B1WC predicts that a neutral Sb-on-Ga antisite (site 2 of 6) in InGa6As4Sb3 in P1 (28-atom cell) has a net spin moment of the cell of 0.000 μB and a largest spin moment on one atom of 0.000 μB.
PET-OMAD-S+D3(BJ) (machine-learned potential) gives a sheet of HfTeSe4 in P2/m (1 layer) a cleavage energy of 0.62 J/m².
TM predicts that Ta2V2C3 in P-1 has a density of states within about 0.4 eV of the Fermi level of 0.487 states/eV per atom.
r2SCAN gives the point defect Si_{Ge} in stannite CZGS in No. 121 (1 in 5) a lattice constant a of 5.269 Å, a lattice constant c of 10.60 Å, a mean distance from the doped site to its 4 nearest neighbours of 2.158 Å and a change in volume per atom of -0.658 %.